{"formula": "non-crystalline SiO2 with Si-CH3 groups at 4.1 per nm²", "case": "one impact of a neutral 25 eV Xe atom, incidence along the normal, b = 1.28 Å to H at height 1.7 Å above the top and b = 1.40 Å to C at height 0.8 Å above the top, aimed 0.1 Å from the highest Si atom, slab at 0 K", "xc": "r2SCAN molecular dynamics", "remark": "not checked against measurements; the total energy wasn't well conserved; one trajectory, not a mean; a learned potential made the glass", "reflected Xe kinetic energy [eV]": 1.54, "retained energy fraction of reflected Xe [%]": 6.1}